Calculated properties

freestanding (001)-oriented Hf₀.₅Zr₀.₅O₂ thin film 6 cation layers thick, cut from the ferroelectric orthorhombic Pca2_1 phase, P along c, Hf and Zr in alternate planes, 1×2 periodicity, 2 OH⁻ on the positive polar surface and 2 H⁺ on the negative polar surface, doping 2 Sc_Hf and 1 V_O per 53 Å², dopant sites in the top cation layer of the positive polar surface by r²SCAN+rVV10 (remark: not checked against measurements; includes a lasting rearrangement of the host; sensitive to the arrangement of H) => E_vac offset change vs. undoped film (P+ face minus P− face) 0.34 eV
freestanding (001)-oriented HfO₂ thin film 6 cation layers thick, cut from the ferroelectric orthorhombic Pca2_1 phase, polar axis c, 1×2 cell, with 2 × (OH⁻ added on the positive face and H⁺ added on the negative face), doped with 2 N for O and 1 O vacancy per 52 Å² cell, dopants in the outermost cation layer at the polarization's negative face by LDA on r²SCAN+rVV10 geometries (remark: not checked against measurements; sensitive to the arrangement of H) => E_vac offset change vs. undoped film (P+ face minus P− face) -1.15 eV
freestanding (001)-oriented Hf₀.₅Zr₀.₅O₂ thin film 6 cation layers thick, cut from the ferroelectric orthorhombic Pca2_1 phase, polar c axis, alternate Hf and Zr layers, 1 × 2 in-plane cell, OH⁻/H⁺ passivation (2 of each, OH⁻ on the positive face, H⁺ on the negative face), 1 Ba-for-Hf substitution and 1 O vacancy per 53 Å² cell, dopants in the outermost cation plane at the negative face by PBEsol on r²SCAN+rVV10 geometries (remark: not checked against measurements; sensitive to the arrangement of H) => E_vac offset change vs. undoped film (P+ face minus P− face) -0.51 eV
a free-standing (0001) film of 7 cation layers cut from wurtzite (P63mc) GaN, 2×2 cell, with 3 × (OH⁻ added on the positive face and H⁺ added on the negative face), doped with 1 In for Ga per 35 Å² cell, dopants in the middle layers by r²SCAN on r²SCAN+rVV10 geometries (remark: not checked against measurements; sensitive to the arrangement of H; its sign can depend on which middle layer the dopants took) => E_vac offset change vs. undoped film (P+ face minus P− face) -0.11 eV
freestanding (111)-oriented HfO₂ thin film 6 cation layers thick, cut from the ferroelectric orthorhombic Pca2_1 phase, P ∥ c, 1 × (OH⁻ at +P, H⁺ at −P), 2 La_Hf + 1 V_O per 45 Å² cell, dopants in the +P surface cation layer by r²SCAN on r²SCAN+rVV10 geometries (remark: not checked against measurements; sensitive to the arrangement of H) => E_vac offset change vs. undoped film (P+ face minus P− face) -1.37 eV
freestanding (0001)-oriented film of wurtzite AlN (P63mc, 7 cation layers thick), 2×2 cell, 3 OH⁻ on the positive face and 3 H⁺ on the negative face, 1 Y substituting Al per 33 Å² cell, dopants in the outermost cation layer of the positive face by PBEsol on r²SCAN+rVV10 geometries (remark: not checked against measurements; includes a lasting rearrangement of the host; sensitive to the arrangement of H) => E_vac offset change vs. undoped film (P+ face minus P− face) -0.11 eV
freestanding (111)-oriented HfO₂ thin film 6 cation layers thick, cut from the ferroelectric orthorhombic Pca2_1 phase, polar axis c, with 1 × (OH⁻ added on the positive face and H⁺ added on the negative face), doped with 1 Si for Hf per 45 Å² cell, dopants in the outermost cation layer at the polarization's negative face by PBEsol on r²SCAN+rVV10 geometries (remark: not checked against measurements; includes a lasting rearrangement of the host; sensitive to the arrangement of H) => E_vac offset change vs. undoped film (P+ face minus P− face) -0.87 eV
freestanding (0001)-oriented film of wurtzite GaN (P63mc, 7 cation layers thick), 2×2 cell, 3 OH⁻ on the positive face and 3 H⁺ on the negative face, 1 Sc substituting Ga per 35 Å² cell, dopants in the outermost cation layer of the positive face by LDA on r²SCAN+rVV10 geometries (remark: not checked against measurements; sensitive to the arrangement of H) => E_vac offset change vs. undoped film (P+ face minus P− face) 0.17 eV